Simulation summary

1. gas-phase oxidative addition Rh(C2H4)2(acac) + H2S → RhH(C2H4)2(acac)(SH), acac: acetylacetonate: ωB97X-D3(BJ) reaction entropy at 298 K and 1 bar -146.5 J/(mol K), zero-point contribution to the reaction enthalpy 7.0 kJ/mol
2. additional O atom in a-Ta39Al14N47, in one cell, at the highest saddle of the easiest endless path, with nearby atoms Ta 2.01, Ta 2.03, Ta 2.11, Ta 2.45 Å away, without zero-point energy: DFT-r2SCAN (remark: not checked against measurements; a lower path may have been missed; for H in metallic glasses such barriers are mostly above the measured ones; a learned potential made the glass) activation energy of permeation (per atom, from triplet O2 gas) -1.57 eV
3. V_O–S complex near the a-Al2O3/β-Ga2O3(-201) interface, a-Al2O3 side of interface 1, d = 1.1 Å: DFT-HSE06 (remark: one site in one model; a lower structure may be missing; the passivant doesn't stay bonded at the defect; includes a wider rearrangement of the stack; its depth differs with its charge; not checked against measurements) passivation reaction energy (negative if exothermic) exchanging atoms with orthorhombic S8 (Fermi level at mid-gap of β-Ga2O3) 0.64 eV, passivation reaction energy (negative if exothermic) from H2S, releasing H2 (Fermi level at mid-gap of β-Ga2O3) 1.06 eV
4. wurtzite GaN (P63mc), P on N's site next to interstitial H, net spin 1 μB at charge 0 and 0 μB at charge -1, in a metastable form at charge -1: DD-r2SCAN (remark: one charge is never the lowest (negative U)) transition level above valence band (0/-1) 2.60 eV, transition level below conduction band (0/-1) 1.09 eV
5. reaction Mo(N(CH3)2)3(NH)* → Mo(N(CH3)2)2(NH)* + N(CH3)2* on Mo/N-terminated β-Mo2N(001): rev-vdW-DF2 Mo-N distance in the transition state (breaking bond) 3.28 Å, magnitude of the transition state's imaginary frequency (rigid slab) 123 cm-1, net Bader charge on the adsorbate in the transition state -0.95 e, zero-point correction to the forward barrier -0.06 eV
6. (0001) slab in vacuum with 7 cation layers cleaved from bulk wurtzite AlN (space group P6_3mc), 2×2 lateral cell, 3 adsorbed OH⁻ on the positive polar face and 3 H⁺ on the negative one, 1 In on Al sites per 33 Å² in the first cation layer of the positive face: LDA on r2SCAN+rVV10 geometries (remark: not checked against measurements) solution energy (taking up wurtzite InN and giving off wurtzite AlN) -0.449 eV per In
7. the aqueous cleavage of the Si-N bond of Si(OH)3-NHSi(NH2)3 (a cluster model of silicon nitride) by water, 3 further explicit waters, in pure water, an alternative to the lowest path found, associative path: ωB97M-V/C-PCM//B3LYP-D4 (remark: this method missed its lab check; ωB97M-V's Si-N barriers are far below those from measured etch rates) Gibbs energy barrier at 25 °C (largest rise from the reactants or any minimum reached first) 88.6 kJ/mol
8. SiO2 on (11-20)-oriented SiC (4H polytype), C atom (bonded to 1 H at 1.10 Å and 3 Si at 1.85 to 1.86 Å; bonded to the added H; 0.7 Å into the 4H-SiC from the interface) at a Si vacancy with added 2 H (charge -1; spin moment 1 μB; 2.1 Å into the 4H-SiC from the interface) in a stack: r2SCAN ΔSCF on HSE06 geometries (remark: atoms' shifts narrowly missed their lab check; one small model of the interface; the mean of any spin-split line) core-level C 1s binding-energy shift (relative to the mean line inside the 4H-SiC without the defect) -0.47 eV
9. Si(100)-(2×1) with one OH and one H coadsorbed on each dimer in a non-alternating arrangement along the row, C atom (in a molecule with no bond to the surface; bonded to 3 H and N; one of 2 alike) of intact adsorbed 1,3-dimethylimidazol-2-ylidene, coverage 0.85 × 10¹⁴ cm⁻²: r2SCAN+rVV10 (remark: the surface is metastable, as it has a lower form; at best metastable, as a reacted form is lower) bond length C-H 1.09 Å, bond length C-N 1.45 Å, height above the adsorbate-free surface's top heavy atom 1.9 Å
10. a shorted capacitor of polar (Pca21) Hf0.5Zr0.5O2 (001) between RuAl(110) electrodes, 8 cation planes thick, ordered alloy, CsCl-type RuAl strained to fit the film, abrupt single-domain model, polarization counted from cubic fluorite, with 1 O removed for each outermost cation at its top interface: TASK on r2SCAN+rVV10 geometries (remark: not checked against measurements; such voltages were far off in lab checks, mostly with the wrong sign) built-in voltage (top electron barrier minus bottom, at zero displacement field) -0.85 V
11. InP(110) surface carrying 1.4 adsorbed bromine atoms per nm², with no adsorbates beforehand, reaction HBr(g) → Br(surface) + 1/2 H2(g), simulation cell with a 1.47 nm² cross-section parallel to the surface: RPBE//r2SCAN+rVV10 (remark: r2SCAN+rVV10 missed its lab check on metals) mean reaction energy (from zero up to this coverage) -0.56 eV
12. bare W(110), reaction InMe3 → InMe2* + Me* (dissociative adsorption), 1.13 nm² cell: r2SCAN+rVV10 (remark: not checked against measurements) reaction energy (from the separated reactants to the product, at the best site found) -3.31 eV
13. Zr(C6H5O7)(OH)2(H2O)2⁻ (aq), capped octahedral, singlet, ligand bound by 1 alcohol O and 2 carboxyl O, protonated at carboxyl O; ligand, in any protonation state: citrate: B3LYP-D4/C-PCM with 12 explicit outer waters mean bond length from Zr to the ligand's alcohol O 2.092 Å, mean bond length from Zr to the ligand's carboxyl O 2.231 Å, mean bond length from Zr to hydroxide 2.071 Å, mean bond length from Zr to water 2.276 Å, number of hydrogen bonds donated to the outer waters 4, number of hydrogen bonds accepted from the outer waters 9
14. bare TiN(100), C atom (bonded to O and S, and to N of the surface) of intact adsorbed COS, coverage 0.86 per nm²: RPBE ΔSCF on r2SCAN+rVV10 geometries (remark: not checked against measurements) core-level C 1s binding-energy shift (relative to C bonded to O and S in gaseous COS, after adding the adsorbate-free surface's work function) -5.64 eV
15. Si3N4 on the polar planes of GaN, Si atom (bonded to 2 N at 1.64 to 1.66 Å and 1 Si at 2.26 Å; 1.7 Å from the defect's centre; 4.6 Å into the amorphous Si3N4 from the interface at the Ga face (0001) of GaN) at an N vacancy (charge +1; 5.1 Å into the amorphous Si3N4 from the interface at the Ga face (0001) of GaN) in a stack: HSE06 ΔSCF (remark: atoms' shifts narrowly missed their lab check; one small model of the interface; includes a wider rearrangement of the stack; atoms move off their sites; a lower structure may be missing; the frozen core made Si's shifts 12% too large in test molecules) core-level Si 2p binding-energy shift (relative to the same atom without the defect) 0.21 eV
16. aqueous cleavage of the Si-O bond of Si(OH)2-O in the ring Si(OH)2O(SiH2O)2 (a cluster model of strained SiO2) by OH⁻ with N(CH3)4⁺, explicit solvation by 3 extra waters, 1 molar etchant in preassociated form, associative channel: ωB97M-V/SMD//B3LYP-D4 (remark: this method missed its lab check) Gibbs energy barrier at 25 °C (largest rise from the reactants or any minimum reached first) 55.9 kJ/mol, log10 of the Eyring rate per bond in s⁻¹ (25 °C, 1 mol/L of preassociated etchant) 3.0